Crystal & Space group & System & Theory & Remark & Electron affinity [eV] \\
\hline
hexagonal CsRbLa$_2$O$_4$ (11$\bar{2}$0) & P$\bar{6}$m2 & 5.6 Å film & DFT-PBEsol & - & 1.03 \\
Cd$_2$ZnSe$_3$ & - & thin (110)-oriented layer, about 8 Å thick ({21-30} on the underlying hexagonal axes), with Te for the outermost Se & hybrid DFT (HSE06) & - & 3.64 \\
monoclinic Al$_3$BNP$_3$ (010) & Cm & 3.5 Å film & DFT (r2SCAN) & - & 3.42 \\
Mg2Al2Se3Te2 & P-3m1 & sheet, 2 layers & HISS & - & 2.92 \\
LaCN2F & Cmcm & (100) surface, 7.7 Å film & optPBE-vdW & - & 2.21 \\
LaCoPoO6 & P312 & (11-20) surface, 5.2 Å film & DFT-PBEsol & - & 5.49 \\
tetragonal RaAgSF (100) & P4/nmm & 6.4 Å film & DFT-PBEsol & - & 2.30 \\
Cd3ZnS3Se & Cm & (010) surface, 6.1 Å film & HISS & - & 3.51 \\
chalcopyrite BeGeAs$_2$ (110) & - & 15.3 Å film & MS2 & - & 4.72 \\
monoclinic LaAsP (001) & P2$_1$/c & 10.1 Å film & HLE17 & - & 3.98 \\
tetragonal Zn$_4$O$_3$S (100) & I$\bar{4}$2m & 9.6 Å film & DFT (r2SCAN) & - & 4.31 \\
NaBeP & P4/nmm & (100) surface, 13.1 Å film & DFT (r2SCAN) & - & 2.05 \\
Sr2Sb2Te & - & (101) film, about 12 Å thick (on the ordered crystal's own axes) & DFT (r2SCAN) & - & 2.35 \\
MgPbSSe & P-6m2 & (11-20) surface, 10.0 Å film & SCAN & - & 4.03 \\
monoclinic CaZnAs (010) & C2/m & 4.2 Å film & DFT-PBEsol & - & 2.93 \\
monoclinic PbSnSTe (010) & Cm & 6.4 Å film & HISS & - & 3.91 \\
imiterite (Ag2HgS2) & P21/c & (010) surface, 11.8 Å film & r2SCAN+D3(BJ)-ATM & - & 4.66 \\
tetragonal ordered CdS$_{0.2}$Se$_{0.8}$ (100) & I$\bar{4}$ & 9.5 Å film & vdW-DF2 & - & 4.96 \\
orthorhombic BaCoO$_3$ (100) & Cmcm & 11.4 Å film & DFT (r2SCAN) & - & 4.34 \\
FrZnBi & - & thin (11$\bar{2}$0)-oriented layer, about 9 Å thick, with As for the outermost Bi & hybrid DFT (HSE06) & - & 2.23 \\
monoclinic MnSe$_2$O$_5$ (001) & C2/c & 5.1 Å film & DFT (LDA) & - & 3.27 \\
trigonal PbClI & P3m1 & ultrathin sheet, 2 layers & HSE12 & doubtful & 3.50 \\
SrTiN$_2$ & - & thin (100)-oriented layer, about 10 Å thick, with Ge for the outermost Ti & hybrid DFT (HSE06) & - & 2.63 \\
tetragonal Ca$_4$BiTe$_2$I (100) & I4/mmm & 15.8 Å film & vdW-DF2 & - & 3.14 \\